Calculated properties

r2SCAN gives tetragonal NaCuSe (P4/nmm) an isochoric specific heat at 298 K of 0.436 J/(g K).

r2SCAN predicts that KNOF2 (Pnma) has an isochoric specific heat at 298 K of 0.979 J/(g K).

r2SCAN gives orthorhombic niobium(V) oxide (P2₁2₁2₁) an isochoric specific heat at 298 K of 0.487 J/(g K).

r2SCAN predicts that cubic copper(III) fluoride (Im3̄) has an isochoric specific heat at 298 K of 0.677 J/(g K).

r2SCAN predicts that monoclinic zirconium fluoride (P2₁/c) has an isochoric specific heat at 298 K of 0.612 J/(g K).

r2SCAN gives monoclinic STO (P2₁/m) an isochoric specific heat at 298 K of 0.525 J/(g K).

r2SCAN predicts that TaMnCoAl (F-43m) has an isochoric specific heat at 298 K of 0.273 J/(g K).

r2SCAN+rVV10 predicts that Cs2LiRuCl6 (P-3m1) has an isochoric specific heat at 298 K of 0.399 J/(g K).

r2SCAN+U predicts that rhombohedral Mn₂ZrSnO₆ (R3) has an isochoric specific heat at 298 K of 0.476 J/(g K).

r2SCAN predicts that cubic Ca₃LaP₃ (P2₁3) has an isochoric specific heat at 298 K of 0.462 J/(g K).

r2SCAN predicts that rhombohedral YBiO₃ (R3̄) has an isochoric specific heat at 298 K of 0.305 J/(g K).

r2SCAN+rVV10 predicts that hexagonal Ge₃Sb₂O₉ (P6₃/m) has an isochoric specific heat at 298 K of 0.427 J/(g K).